DFT results

| Crystal | Space group | Case | Functional | Remark | Result |
|---|---|---|---|---|---|
| hexagonal VYN<sub>2</sub> | P6<sub>3</sub>/mmc, No. 194 | - | r²SCAN | - | unit cell dimension a 3.098 Å; c 10.71 Å; ρ<sub>calc</sub> 6.260 g/cm³; mean nearest-neighbour distance 2.195 Å; minimum nearest-neighbour distance 2.153 Å |
| tetragonal Pt<sub>5</sub>V<sub>4</sub>Ti | P4/mmm, No. 123 | (110) slab, 7.6 Å film | MS1 | - | electron work function 4.67 eV |
| Ir3RuO8 | Immm | - | vdW-DF3-opt2 | - | theoretical band gap 0.00 eV |
| hexagonal MoTaSi | P-62m, No. 189 | (10-10) slab, 6.0 Å film | PBEsol | - | E<sub>surf</sub> 3.01 J/m^2 |
| rhombohedral ZnAg<sub>2</sub>La | R-3m, No. 166 | (11-20) slab, 9.1 Å film | r²SCAN | - | electron work function 3.63 eV |
| rhombohedral ordered Ba<sub>0.5</sub>Sr<sub>0.5</sub>Te | R3m, No. 160 | (11-20) slab, 4.7 Å film | TM | - | ionization energy 4.28 eV |
| ZrSnTe4 | P2/m | sheet, 2 layers | HSE06+D3(BJ) | - | electron work function 5.50 eV |
| Cs3Li2Br5 | Cm | I substituting for Br (3-fold site), 1 in 15 | LDA | doubtful: it includes the strain energy of another functional's geometry | energy of substitution 0.65 eV |
| EuH2 | Pnma | (010) surface, 3.6 Å film | HSE06 | - | magnetic moment per atom 2.33 μB per atom |
| hexagonal Mg<sub>3</sub>Ni<sub>2</sub>Sr | P6/mmm, No. 191 | - | r²SCAN | - | bulk modulus B 53 GPa |
| triclinic Zn<sub>10</sub>Cu<sub>2</sub>Sc | P-1, No. 2 | Vac<sub>Cu</sub><sup>×</sup>, 26-atom cell, from the pure elements | PBEsol | - | E<sub>f</sub> 1.02 eV |
| tetragonal Pd<sub>2</sub>Pt<sub>9</sub>Co | P4/mmm, No. 123 | - | r²SCAN | not the ground state | density of states within about 0.4 eV of the Fermi energy 1.209 states/eV per atom; spin polarization near the Fermi level -9.82 %; maximum local spin moment 2.330 Bohr magnetons |
| wurtz-stannite HgCu<sub>2</sub>SiS<sub>4</sub> | - | Fe<sub>Hg</sub>, 1 in 4 | AM05 | - | total spin magnetic moment of the cell 4 Bohr magnetons; maximum local spin moment 3.260 Bohr magnetons |
| tetragonal Cu<sub>4</sub>PdY<sub>5</sub> | P4/mmm, No. 123 | Vac<sub>Y</sub><sup>×</sup> (site 3 of 3), 40-atom cell | r²SCAN | - | average outward displacement of the defect's nearest neighbors 0.248 Å; maximum atomic displacement in the host lattice 0.518 Å |
| Pt2Cu3 | P42/m | - | HISS | - | density of states within about 0.2 eV of the Fermi energy 0.303 states/eV per atom |
| rhombohedral Al<sub>3</sub>Ga<sub>2</sub>PAs<sub>4</sub> | R3m, No. 160 | Zn<sub>Al</sub> (site 2 of 3), 1 in 21 | r2SCAN+SOC | doubtful: it includes the strain energy of another functional's geometry | energy of substitution 1.41 eV |
| tetragonal SnNbY | P4/nmm, No. 129 | (100) slab, 10.4 Å film | rev-vdW-DF2 | - | electron work function 3.88 eV |
| Cd9Al2Zn13O24 | Cm | close pair | r2SCAN+rVV10 | - | theoretical electronic gap between occupied and empty levels 0.000 eV |
| KAuCl2 | C2/m | (100) surface, 12.2 Å film | GAM | - | E<sub>surf</sub> 0.08 J/m^2 |
| triclinic Al<sub>2</sub>MoNb<sub>2</sub> | P-1, No. 2 | - | r²SCAN | - | density of states within about 0.4 eV of the Fermi energy 0.666 states/eV per atom |
| triclinic Cd<sub>4</sub>Mg<sub>2</sub>TeSe<sub>5</sub> | P1, No. 1 | - | PET-OMat-S (machine-learned potential) | - | bulk modulus B 43 GPa |
| YZnGe | P63/mmc | Ga substituting for Zn, 1 in 12 | BEEF-vdW | - | density of states within about 0.4 eV of the Fermi energy 0.276 states/eV per atom |
| CdI2-type ZrTe<sub>2</sub> | - | - | optB88-vdW | - | density of states within about 0.4 eV of the Fermi energy 0.327 states/eV per atom |
| LaAg8Cu4 | C2/m | Pt substituting for Ag (14-fold site), 1 in 16 | PBEsol | - | energy of substitution -0.59 eV |
| La3Y2ScO9 | Cm | Zr substituting for Y (site 2 of 2), 1 in 4 | B3LYP | - | theoretical largest gap near E<sub>F</sub> 3.962 eV; theoretical electronic gap between occupied and empty levels 1.408 eV; total spin magnetic moment of the cell 1 Bohr magnetons; maximum local spin moment 0.053 Bohr magnetons |
| orthorhombic In<sub>5</sub>Zr<sub>2</sub>Mg | Pbam, No. 55 | - | PBEsol | - | density of states within about 0.4 eV of the Fermi energy 0.420 states/eV per atom |
| trigonal Cu<sub>2</sub>MgCa<sub>2</sub> | P-3m1, No. 164 | Cd<sub>Mg</sub>, 1 in 6 | PBEsol | - | energy of substitution -0.06 eV |
| tetragonal Pd<sub>3</sub>CoLa<sub>2</sub>Ge<sub>4</sub> | P4mm, No. 99 | Y<sub>La</sub> (18-fold site), 1 in 8 | PBEsol | - | energy of substitution 0.08 eV |
| tetragonal Zn<sub>2</sub>Pd<sub>9</sub>V | P4/mmm, No. 123 | Va<sub>V</sub><sup>×</sup>, 48-atom cell | r²SCAN | - | average outward displacement of the defect's nearest neighbors 0.022 Å; maximum atomic displacement in the host lattice 0.050 Å |
| tetragonal CuPd<sub>2</sub>Sc | I4/mmm, No. 139 | (100) slab, 4.0 Å film | LDA | - | density of states within about 0.2 eV of the Fermi energy 0.631 states/eV per atom |
| tetragonal Co<sub>2</sub>CaB<sub>2</sub>N | I4/mmm, No. 139 | P<sub>N</sub>, 1 in 5 | HSEsol | - | density of states within about 0.4 eV of the Fermi energy 0.168 states/eV per atom; spin polarization near the Fermi level -24.23 %; total spin magnetic moment of the cell 4.517 Bohr magnetons; maximum local spin moment 1.478 Bohr magnetons |
| tetragonal YBaB<sub>12</sub> | P4/mmm, No. 123 | O<sub>B</sub> (site 1 of 3), 1 in 24 | r²SCAN | - | density of states within about 0.4 eV of the Fermi energy 0.070 states/eV per atom |